Calculations on MnNi4 (I4/m) with HSE06 (remark: doubtful: it relaxed to a cell whose proportions differ from the given one's by over 8%) yield a density of states within about 0.4 eV of the Fermi energy of 0.352 states/eV per atom, a spin polarisation of the electronic states near the Fermi level of -37.07 % and a largest atomic spin magnetic moment of 4.057 μB. As measured, Ni0.8Mn0.2 (alloy) has an ordered moment of 0.98 μB (for Mn, 96 K, in 20 kOe field, neutron diffuse scattering).
Calculations on monoclinic PtNbTa3 (Cm, no. 8) with r2SCAN yield a density of states within about 0.4 eV of the Fermi energy of 0.737 states/eV per atom, a largest normal-mode wavenumber at the simulation cell's Brillouin-zone center of 226.4 cm-1 and a mixing energy relative to Ta4Pt and Nb4Pt in the I4/m structure of -0.277 meV/atom.
With MS-B86bl, we obtain for tetragonal AuAgCo4Hf2 (I4/mmm, no. 139) a density of states within about 0.4 eV of the Fermi energy of 0.377 states/eV per atom, a spin polarisation of the electronic states near the Fermi level of -68.35 %, a largest atomic spin magnetic moment of 0.719 μB and a mixing energy relative to HfCo2Au and HfCo2Ag in the P4/mmm structure of -0.735 meV/atom.
Calculations on Ba5Ga (P4/mmm) with r2SCAN yield a density of states within about 0.4 eV of the Fermi energy of 1.333 states/eV per atom.
With PBEsol, we obtain for trigonal ZnCdSnO3 (P-3m1, no. 164) a density of states within about 0.4 eV of the Fermi energy of 0.122 states/eV per atom, a Hill shear modulus of 32.94 GPa, an isotropic Young's modulus in the Voigt–Reuss–Hill (VRH) scheme of 91.56 GPa, an elastic tensor component C11 of 166.2 GPa, an elastic tensor component C12 of 122.6 GPa and an elastic tensor component C13 of 112.3 GPa.
Calculations on rhombohedral Sn3Ni2Cu4Sb3 (R32, no. 155) ((11-20) in-plane biaxial strain of +1%) with MGGAC yield a density of states within about 0.4 eV of the Fermi energy of 0.384 states/eV per atom.
With rev-vdW-DF2, we obtain for Ca2CdCuGa6 (C222) a density of states within about 0.4 eV of the Fermi energy of 0.287 states/eV per atom.
Calculations on Cu2SnSeTe2 (Cmc21) (on the lattice of Cu2GeSeTe2) with PBEsol yield a density of states within about 0.4 eV of the Fermi energy of 0.275 states/eV per atom.
With HSE06, we obtain for Sc6AlGaSi4 (C2/m) (+0.8% biaxial strain in the (001) plane) a density of states within about 0.4 eV of the Fermi energy of 0.409 states/eV per atom, an energy relative to the unstrained structure of 1.887 meV/atom and a mean in-plane stress (negative in compression) of 1.978 GPa.
With PBEsol+D3(BJ), we obtain for trigonal CuO (P3_221, no. 154) a density of states within about 0.4 eV of the Fermi energy of 0.671 states/eV per atom.
With r2SCAN, we obtain for cubic TaN (Pm-3m, no. 221) a density of states within about 0.4 eV of the Fermi energy of 0.634 states/eV per atom and a largest normal-mode wavenumber at the simulation cell's Brillouin-zone center of 642.6 cm-1.
Calculations on HfPt4Se9Te (P3m1) (+1.6% biaxial strain in the (0001) plane) with r2SCAN+D3(BJ) yield a density of states within about 0.4 eV of the Fermi energy of 0.240 states/eV per atom, an energy relative to the unstrained structure of 5.795 meV/atom and a mean in-plane stress (negative in compression) of 2.513 GPa.
With AM05, we obtain for orthorhombic ScZrY2P2 (Immm, no. 71) a density of states within about 0.4 eV of the Fermi energy of 1.018 states/eV per atom.
Calculations on VCrSe4 (P2/m) with rVV10 (remark: doubtful: two programs disagree under rVV10) yield a density of states within about 0.4 eV of the Fermi energy of 0.679 states/eV per atom, a spin polarisation of the electronic states near the Fermi level of -7.24 % and a mixing energy relative to VSe2 and CrSe2 in the P-3m1 structure of 10.79 meV/atom.
Calculations on HfVGa (P4/nmm) with PBEsol yield a density of states within about 0.4 eV of the Fermi energy of 0.863 states/eV per atom.
Calculations on orthorhombic ordered WSi0.25Ge1.75 (Imm2, no. 44) with BLYP yield a density of states within about 0.4 eV of the Fermi energy of 0.255 states/eV per atom.